1. SnZrF₆, two-dimensional (2D) nanosheet, isotropic in-plane strain of +1%: PBE average nearest-neighbor distance 2.082 Å, thickness d from the bottommost to the topmost atom 4.378 Å, min. Zr–1NN distance 2.051 Å, longest center-to-vertex distance in the Zr coordination polyhedron 2.266 Å
2. HfWMo2N4 (C2/m), +2% biaxial strain in the (001) plane: r2SCAN unit-cell edge length a 12.72 Å, unit-cell parameter b 2.982 Å, c-axis length 4.975 Å, crystal density 11.76 g/cm^3, average nearest-neighbor distance 2.204 Å, min. W–1NN distance 2.223 Å
3. SnHf₅N₈ (#216): HSE06@PBE theoretical bandgap energy 2.00 eV
4. HfZr₂VS₈ (#38): r²SCAN+rVV10 (remark: doubtful: the average over energy may be far from the value at the Fermi level itself, and can even change the other way) electronic DOS in a window of about ±0.4 eV centered on the Fermi energy 0.115 states/eV per atom
5. InGaZnO₄ (#160), +1% [112̄0] uniaxial strain, lateral dimensions fixed: PBE energy relative to the unstrained structure 0.724 meV atom⁻¹, uniaxial stress (tension positive) 2.249 GPa
6. ReSSe, two-dimensional (2D) nanosheet: LDA DOS at the Fermi level 0.508 states/eV per atom
7. LaYSc2O6 (Pm): PBE formation enthalpy -3.43 eV per atom
8. Ga₄AlP₂As₃ (#160): PET-OMat-S (machine-learned potential) G_VRH 41.72 GPa, modulus of elasticity (Hill average) 103.4 GPa, elastic constant C11 128.2 GPa, elastic constant C12 38.45 GPa, elastic constant C13 30.57 GPa, elastic constant C33 138.7 GPa
9. FeCoB₂ (#11), biaxial ε_∥ = +1.6%, (001) plane: PBE unit-cell edge length a 4.023 Å, unit-cell parameter b 3.057 Å, c-axis length 5.181 Å, crystal density 7.110 g/cm^3, average nearest-neighbor distance 1.968 Å, min. B–1NN distance 1.831 Å
10. Nb₄Zn₃Al₆Si₃ (#25), biaxial ε_∥ = +2%, (010) plane: PBEsol unit-cell edge length a 3.777 Å, unit-cell parameter b 7.346 Å, c-axis length 8.859 Å, crystal density 5.498 g/cm^3, average nearest-neighbor distance 2.628 Å, min. Zn–1NN distance 2.632 Å
11. Lu₄AlNbO₁₀ (#9), biaxial ε_∥ = +4.5%, (001) plane: MACE-MPA-0 (machine-learned potential) volume 15.2 Å³ per atom
12. LaYCu₂Sb₄ (#99), biaxial ε_∥ = +1.2%, (110) plane: PBEsol lattice strain perpendicular to the (110) planes -0.624 %